Computed values

HSE06 predicts that Cd substituting for V in V2SiO5 in I41/amd (1 in 8) (remark: doubtful: it includes the strain energy of another functional's geometry) has a substitution energy E_sub of 4.7 eV.

PBEsol predicts that Hf6Ga2N in P-3m1 has a calculated bandgap of 0.0 eV.